First-principles data

The (101) surface plane of Ru2ZnO6 [P4_2/mnm] (8.1 Å slab) was studied in DFT (r2SCAN), where its work function equals 6.5 eV.

The (101) surface plane of Pt2Ag3 [I4/mmm] (8.3 Å slab) was studied in HISS, where its work function equals 4.6 eV.

The (100) surface of In4GeS3 [Pmmn] (8.3 Å film) was studied in hybrid DFT (HSE06), where its work function equals 3.9 eV.

Within r2SCAN+rVV10, the (010) surface plane of PtNi2 [Cmcm] (11.0 Å slab) is found to have a work function of 5.3 eV.

The (11-20) surface of Pt3CuAl6 [P3m1] (8.4 Å film) was studied in r2SCAN+SOC, where its work function equals 4.8 eV.

Measurements on WO2 (P21/c) find a work function of 4.95 eV. The (101) surface plane of rutile-type WO2 (7.1 Å slab) was studied in DFT (r2SCAN), where its work function equals 3.8 eV.

Within DFT-PBEsol, the (311) surface of MoCr [Fd-3m] (3.6 Å film) (remark: doubtful) is found to have a work function of 4.3 eV.

The (001) surface plane of Hf5TaRu6 [Immm] (6.8 Å slab) was studied in SG4, where its work function equals 4.3 eV.

The (100) surface of Cu2FeSnS4 [I-42m] (8.1 Å film) was studied in DFT (LDA) (remark: not the ground state), where its work function equals 5.3 eV.

Within DFT-PBEsol, the (10-10) surface plane of WRu5 [P-62m] (12.2 Å slab) is found to have a work function of 4.6 eV.

Within DFT-PBEsol, a P-on-S substitution (site 1 of 3) in a sheet of ordered ZrS1.5Se0.5 (on 1 of 18 sublattice sites) is found to have a work function of 6.2 eV.

A thin film exposing the (11-20) face of TiSe (~8 Å thick, outermost Se replaced by S) was studied in DFT-PBEsol, where its work function equals 3.6 eV.